rev-vdW-DF2//r2SCAN+rVV10 gives the reaction [C7H5O2]* + MoO2Cl2 → Cl* + [C7H5O2]MoO2Cl at a full inhibitor layer of benzoic acid (bound by PhCOOH + OH* → C7H5O2* + H2O; 3.4 per nm²) on a-SiO2 with a surface OH coverage of 4.1 per nm² (1.45 nm² supercell) (remark: not checked against measurements; one patch of a glass that a learned potential made; the by-product is still bonded; the slab has a lower form) an energy of the byproduct-bound intermediate relative to the separated reactants of 0.77 eV.

HSE06-D3(BJ)//r2SCAN+rVV10 gives the reaction O-H* + Ru(EtCp)2 → O-Ru(EtCp)* + EtCpH (Ru(EtCp)2 = bis(ethylcyclopentadienyl)ruthenium) at a full inhibitor layer of pyridine (bound by pyridine → C5H4N* + H*; 2.0 per nm²), less one molecule per cell, on amorphous MoO3 with 4.1 × 10¹⁴ OH/cm² (model of Mo native oxide) (1.46 nm² supercell) (remark: not checked against measurements; a structure isn't fully relaxed; one patch of a glass that a learned potential made) a reaction energy from the separated reactants to the adsorbed products of 0.58 eV.

ωB97M-V//r2SCAN+rVV10 gives the reaction [C4H9S]* + Y(MeCp)3 → MeCp* + [C4H9S]Y(MeCp)2 (Y(MeCp)3 = tris(methylcyclopentadienyl)yttrium) at a full inhibitor layer of butanethiol (bound by BuSH + OH* → C4H9S* + H2O; 3.3 per nm²) on amorphous HfO2 with 6.7 OH per nm² (1.19 nm² cell) (remark: not checked against measurements; in the adsorbed product the ligand only bridges to the surface; one patch of a glass that a learned potential made) a reaction energy from the separated reactants to the adsorbed products of -0.61 eV.

rev-vdW-DF2//r2SCAN+rVV10 gives the reaction [C4H10Si]H* + MoCl5 → [C4H10Si]MoCl4* + HCl at a full inhibitor layer of butylsilane (bound by SiH3(nBu) → SiC4H11* + ½ H2; 5.6 per nm²), less one molecule per cell, on clean (100) surface of TiN (1.78 nm² supercell) (remark: not checked against measurements; other bonds change too) an overall energy change of reaction from isolated reactants to isolated products of 0.63 eV.

optB88-vdW//r2SCAN+rVV10 gives the reaction CCTBA → C12H9Co2O6* + H* (by C-H scission; CCTBA = dicobalt hexacarbonyl tert-butylacetylene) at a full inhibitor layer of (dimethylamino)trimethylsilane (bound by SiMe3(NMe2) → SiC5H14N* + ½ H2; 1.9 per nm²) on bare Ru(0001) (1.57 nm² cell) (remark: not checked against measurements; other bonds change too; the inhibitors move aside, over an unknown barrier) a reaction energy from the separated reactants to the adsorbed products of -2.40 eV.

optB88-vdW//r2SCAN+rVV10 predicts that the reaction Ru(cymene)(chd·H)* + H2 → RuH(cymene)* + chd·H2 on amorphous Si3N4 with 4.3 NH2 and 4.3 NH per nm², carrying the product of N-H* + Ru(cymene)(chd) → N-Ru(cymene)(chd·H)* (1.16 nm² supercell) (remark: not checked against measurements; its edge-sharing tetrahedra may be unusually reactive; one patch of a glass that a learned potential made; the reference surface relaxed to a lower form; the slab has a lower form; the surface rearranged as it relaxed) has an overall energy change of reaction from isolated reactants to isolated products of 1.31 eV.

RPBE//r2SCAN+rVV10 predicts that the reaction Ru(PhEt)(Et-chd) → Ru(Et-chd)* + PhEt* (Ru(PhEt)(Et-chd) = (1-ethyl-1,4-cyclohexadiene)(ethylbenzene)ruthenium) on bare Cu(111) (1.48 nm² cell) (remark: not checked against measurements) has a reaction energy from the separated reactants to the adsorbed products of 0.94 eV.